Task: estimate the vdW-DF-cx result for MnFe2Co (Pmmm, No. 47).
Answer: net moment 1.98 μB per atom

Task: estimate the DFT (LDA) result for a two-dimensional (2D) nanosheet of CrPI (two stacked monolayers, same orientation, phosphorus over hollow sites).
Answer: net moment 0.66 μB per atom